First-principles data

Task: estimate the r²SCAN-D4//ωB97X-D3(BJ) result for the gas-phase addition MoO2Br2 + HCHO → Mo(HCOO)(OH)Br2 (remark: not checked against measurements).
Answer: reaction enthalpy at 298 K -20.2 kJ/mol

Task: estimate the rev-vdW-DF2//PBE0-D3(BJ) result for the gas-phase reaction SiI3OC(CH3)(CHC(CH3)(O)) → CH3C(O)CHCCH2 + SiI3OH (remark: not checked against measurements).
Answer: reaction enthalpy at 298 K 136.4 kJ/mol

Task: estimate the r²SCAN-D4//ωB97X-D3(BJ) result for the gas-phase reaction Hf(CH3O)3Cp + Si(O)(OSiH3)2 → Hf(OSi(OSiH3)2(cyclo[CHCHCHCHCH]))(CH3O)3 (second reactant: a molecular model of a silanone, which is an Si=O; surface modeled: silica) (remark: not checked against measurements).
Answer: reaction enthalpy at 298 K -245.9 kJ/mol

Task: estimate the PW6B95-D3(BJ)//ωB97X-D3(BJ) result for the gas-phase silylation Ru(CH3)Cp(CO)2 + SiH4 → Ru(SiH3)(CH3)(CO)2 + CpH (remark: not checked against measurements).
Answer: reaction enthalpy at 298 K 178.3 kJ/mol